[RPBE//rev-vdW-DF2] reaction Ru(chd)(CO)3* → Ru(cyclo[CH2CHCHCHCHCH])(CO)3* + H* on Ru(10-15) precovered with 11.8 H per nm², 1.69 nm² cell, chd: 1,3-cyclohexadiene (remark: an adsorbed state may be short-lived; the reactant is unbound in this method, so this means little): transition-state energy relative to the adsorbed reactant = 0.96 eV
[rev-vdW-DF2] reaction Rh(MeCp)(chd)* → Rh(MeCp)* + chd* on Rh(100), chd: 1,3-cyclohexadiene (remark: this method missed its lab check; an adsorbed state has a lower form, perhaps behind a barrier; the path may rise further; only an estimate, as no saddle converged): transition-state energy relative to the adsorbed reactant = 0.55 eV
[RPBE//rev-vdW-DF2] *CH3C(CH)OH → *CH3C(CH)O + *H over Ir(100): transition-state energy relative to the adsorbed reactant = 0.43 eV